DFT results

Calculations on a neutral Nb monovacancy (V_{Nb}) in rhombohedral Nb3C2 (#167) (40-atom cell) with HISS yield a DOS within ~0.4 eV of E_F of 0.302 states/eV per atom.

With AM05, we obtain for orthorhombic Sn6SiGe3 (#44) a DOS within ~0.4 eV of E_F of 0.100 states/eV per atom.

Calculations on a neutral Cu monovacancy (V_{Cu}) in rhombohedral Ca2Pt3Cu (#166) (24-atom cell) with DFT (LDA) yield a DOS within ~0.4 eV of E_F of 0.506 states/eV per atom.

Calculations on a neutral Hf monovacancy (V_{Hf}) in a sheet of HfZrTaSe6 (36-atom cell) with DFT-HSE06 yield a DOS within ~0.4 eV of E_F of 0.021 states/eV per atom.